Formula	System	Method	Remark	Result
the gas-phase dissociative electron attachment e⁻ + SiOF2 → SiF2⁻ + O	-	ωB97M-V//ωB97X-D3(BJ)	not checked against measurements	0 K thermochemical limit for the reaction 4.89 eV
Gd-doped, O-deficient tetragonal ZrO2 (P42/nmc) with Gd on 12.5% of cation sites and compensating vacancies on 3.12% of O sites	lattice-matched to the polar phase's (001) plane under 0% biaxial strain, own minimum-energy orientation, cation disorder from a single Zr28Gd4O62 SQS	r2SCAN+rVV10	the tetragonal cell is distorted, and is tetragonal only on average	mass density ρ 6.243 g/cm^3; effective polar phonon frequency 228 cm-1
gas-phase dissociative ionization e⁻ + V(vinyl)Cl3 → V(vinyl)Cl2⁺ + Cl + 2 e⁻	-	CCSD(T)//ωB97X-D3(BJ)	not checked against measurements; some of this molecule's thresholds have a large triples correction; a ground state's spin is unsure	0 K thermochemical limit for the reaction 11.47 eV
Cl-covered Si(001)-2×1	reaction SiH2(g) + Cl* → SiH2Cl* (insertion in a surface bond) at a surface Ge atom next to Ge, 2.36 nm² cell	ωB97M-V//r2SCAN+rVV10 with a CCSD(T) cluster correction	not checked against measurements; a lower path may exist	activation energy with respect to the adsorbed reactant 0.04 eV; reverse activation barrier Ea(rev) 1.59 eV